First-principles data

low-density non-crystalline InGaZnO₄ (mass density 4.75 g/cm³), Ga atom (neighbours O at 1.82, 1.83, 1.85 and 1.88 Å; nearest metal Ga at 2.85 Å; 4.77 Å from the defect) at an O vacancy holding one H (charge 0; as H on metal; the missing O was bonded to 2 In and 1 Ga; nearest metals Ga at 1.7 Å, In at 2.7 Å, Zn at 3.3 Å, Ga at 3.3 Å and In at 3.4 Å)
functional: LAK on r2SCAN geometries
remark: a learned potential made the glass
net s spin on the atom (in its PAW sphere): 0.002 electrons
net p spin on the atom (in its PAW sphere): 0.002 electrons
net d spin on the atom (in its PAW sphere): 0.001 electrons

amorphous SiO2 with 4.1 OH per nm², reaction C2H5O* → C2H4 + OH* at a full inhibitor layer of ethanol (bound by EtOH + OH* → C2H5O* + H2O; 3.4 per nm²), 1.45 nm² cell
functional: optB88-vdW//r2SCAN+rVV10
remark: r2SCAN+rVV10 missed its lab check on layers' densities and losses; one patch of a glass that a learned potential made; the slab has a lower form
activation barrier: 2.36 eV
reaction energy (to the adsorbed products): 0.45 eV
reaction energy (to the separated products): 0.98 eV
desorption energy of the gaseous product: 0.53 eV

monoclinic HfO₂ (#14), boron in an interstitial position, in its lowest form at each charge
functional: r2SCAN
remark: not checked against measurements
relaxation volume (charge -1, Fermi level at the valence band top): 4.2 Å³
relaxation volume (charge -1, Fermi level at the conduction band bottom): 3.4 Å³
slope of the formation energy with tensile biaxial strain in the (001) plane (charge -1, Fermi level at the valence band top): -222 meV/%
slope of the formation energy with tensile strain under uniaxial stress along [100] (charge -1, Fermi level at the valence band top): -41 meV/%

Si(111):H (one H per top-layer Si), reaction Si-H* + InMe3 → Si-InMe2* + CH4 (ligand exchange on a hydrogen-ended surface), 1.15 nm² cell
functional: r2SCAN+rVV10
length of the new In-Si bond in the product: 2.60 Å